Calculated properties

[PBE+D3(BJ)] ordered In₀.₆Al₀.₄As₀.₂Sb₀.₈ (11-20) (space group R3m, No. 160), 6.7 Å film: ionization potential = 4.8 eV
[PBEsol] PbZrS₂F₂, nanosheet (remark: doubtful): ionization potential = 6.7 eV
[PBEsol] ordered Ge₀.₂₅Si₀.₇₅ (001) (space group P2/m, No. 10), 6.8 Å film, hydrogen-capped: ionization potential = 4.6 eV
[PBE] YScInN₃ (010) (space group Imm2, No. 44), 9.5 Å film: ionization potential = 3.9 eV
[revPBE] CdZn₂O₃ (010) (space group Imm2, No. 44), 20.4 Å film: ionization potential = 5.9 eV
[HSE06] Tl₂O (space group R-3m, No. 166), nanosheet, 1 layer: ionization potential = 5.2 eV
[RPBE] hexagonal Na₃Sb (0001) (space group P6₃/mmc, No. 194), 14.2 Å film: ionization potential = 2.7 eV [lab value: Na3Sb (P63/mmc): ionisation energy 3.1 eV (film, photoelectric threshold energy, photoemission threshold)]
[PBE] scheelite-type SrMoO₄ (001), 9.1 Å film: ionization potential = 7.2 eV
[r2SCAN] sinoite (Si₂N₂O), (110) surface plane, 14.2 Å film: ionization potential = 6.9 eV
[HSE06+D3(BJ)] Ga3As2Sb (space group Imm2), (010) surface, 12.5 Å film: ionization potential = 5.0 eV
[HSE06] Bi₃SbTeSe₅, nanosheet: ionization potential = 6.0 eV
[PBEsol] perovskite BaZrS3 (space group Pnma), (001) surface, 10.4 Å film: ionization potential = 5.8 eV
[vdW-DF-C09] ordered Mg₀.₅Zn₀.₅I₂ (space group P2/m, No. 10), nanosheet, 2 layers: ionization potential = 6.2 eV
[PBEsol] PtTeSe, nanosheet (remark: doubtful): ionization potential = 4.9 eV
[SCAN] ordered Ga₀.₅Al₀.₅As (100) (space group Pmn2₁, No. 31), 6.0 Å film: ionization potential = 5.4 eV
[HSE03] wurtzite CdTe (10-10), 4.0 Å film: ionization potential = 5.6 eV [lab value: CdTe (F-43m): ionisation energy 5.72 eV]
[PBE] ordered Sc₀.₅Al₀.₅N (110) (space group P4/mmm, No. 123), 6.4 Å film: ionization potential = 3.6 eV
[LDA] InGaSSe (space group R3m), sheet, 3 layers (remark: doubtful): ionization potential = 5.1 eV
[PBE] InBi, (100) slab, about 7 Å thick, with P for the outermost Bi: ionization potential = 4.4 eV
[HSE06@PBE] Sb₂SSeTe (space group Pm, No. 6), nanosheet, 1 layer (remark: doubtful): ionization potential = 5.3 eV
[revPBE] HgZnTe2 (space group R3m), (11-20) surface, 9.1 Å film: ionization potential = 5.1 eV
[HSE06@PBE] Si₃N₄, (0001) slab, about 7 Å thick, with Sb for the outermost N: ionization potential = 5.7 eV
[PBEsol] příbramite (CuSbSe₂), (010) surface plane, 6.1 Å film: ionization potential = 4.8 eV [lab value: CuSbSe2 (Pnma): ionisation energy 4.88 eV (hydrazine solution-processed film)]
[HSE06@PBE] MgTaNbO₆ (100) (space group P4₂nm, No. 102), 9.5 Å film: ionization potential = 9.2 eV